Q: What does ωB97M-V//r²SCAN+rVV10 give for acetylacetone (enol) adsorbed on a free monolayer of WS2 (coverage 0.72 per nm², intact) (remark: not checked against measurements)?
A: The adsorption energy (negative if bound) is -0.66 eV.

Task: estimate the rev-vdW-DF2//r²SCAN+rVV10 result for Ta(NtBu)(NEt2)3 adsorbed on a free monolayer of MoS2 (coverage 0.72 per nm², intact) (remark: not checked against measurements).
Answer: adsorption energy (negative if bound) -0.99 eV

Q: What does HSE06-D3//r²SCAN+rVV10 give for SiH3Cl adsorbed on Si(100)-(2×1), with one H on each dimer atom (coverage 0.85 per nm², intact) (remark: not checked against measurements)?
A: The adsorption energy (negative if bound) is -0.39 eV.

Task: estimate the rev-vdW-DF2//r²SCAN+rVV10 result for atomic H adsorbed on GaAs(100)-(2×2), ending in As dimers with one H each (coverage 0.78 per nm²) (remark: not checked against measurements; at best metastable, as a reacted form is lower in r2SCAN+rVV10; a bond of the surface opens).
Answer: adsorption energy (negative if bound) -1.60 eV and binding energy relative to ½ H2 (negative = more stable than ½ H2) 0.83 eV

Task: estimate the rev-vdW-DF2//r²SCAN+rVV10 result for hexafluorobutadiene adsorbed on Si0.5Ge0.5(100)-(2×1), with one H on each dimer atom (coverage 0.82 per nm², intact) (remark: not checked against measurements; one random arrangement of the alloy; at best metastable, as a reacted form is lower in r2SCAN+rVV10).
Answer: adsorption energy (negative if bound) -0.28 eV

Q: What does RPBE//rev-vdW-DF2 give for Mo(CH2CHCH2)Cp(CO)2 adsorbed on Mo(321) (remark: the same calculation in rev-vdW-DF2 missed its lab check; some starts fell apart, so it may be short-lived)?
A: The adsorption energy E_ads (negative = bound) is -2.35 eV and the formation energy w.r.t. Mo(s) + CH4(g) + H2O(g) + H2(g) is 11.36 eV.

Task: estimate the r²SCAN+rVV10 result for a freestanding MoSe2 monolayer with adsorbed SiCl4 (coverage 0.66 per nm², intact) (remark: not checked against measurements).
Answer: adsorption energy (negative if bound) -0.38 eV

Q: What does RPBE-D3//r²SCAN+rVV10 give for N,N'-diisopropylformamidine adsorbed on α-cristobalite SiO2(101) with 4.9 single silanols per nm² (coverage 0.61 per nm², intact) (remark: the same calculation in r2SCAN+rVV10 missed its lab check)?
A: The adsorption energy (negative if bound) is -1.13 eV.

Q: What does RPA+rSE@PBEsol//r²SCAN+rVV10 give for SiMe3Cl adsorbed on hydroxylated monoclinic ZrO2(-111), with 4.5 bridging OH per nm² (coverage 0.75 per nm², intact) (remark: not checked against measurements; at best metastable, as a reacted form is lower in r2SCAN+rVV10)?
A: The adsorption energy (negative if bound) is -0.68 eV.

Q: What does r²SCAN+rVV10 give for SF6 adsorbed on OH-terminated 4H-SiC(0001), with one OH on each top Si atom (coverage 1.02 per nm², intact) (remark: not checked against measurements; an idealized termination)?
A: The adsorption energy (negative if bound) is -0.24 eV.

Task: estimate the r²SCAN+rVV10 result for ZnEt2 adsorbed on β-Si3N4(0001) with 6.0 F and 6.0 NH per nm² (coverage 0.67 per nm², intact) (remark: not checked against measurements).
Answer: adsorption energy (negative if bound) -0.58 eV

Q: What does RPBE-D3//r²SCAN+rVV10 give for MoF6 adsorbed on amorphous HfO2 with 6.7 OH per nm² (coverage 0.84 per nm², intact) (remark: not checked against measurements; partly dissociated, with a bond stretched by over 18%; one small patch, and a learned potential made the glass; a bond of the surface opens)?
A: The adsorption energy (negative if bound) is -1.37 eV.